Simulation summary

1. Mg-Y compound Mg2Y3 [P4/mmm, No. 123]: optB88-vdW cell volume per atom 27.9 Å3/atom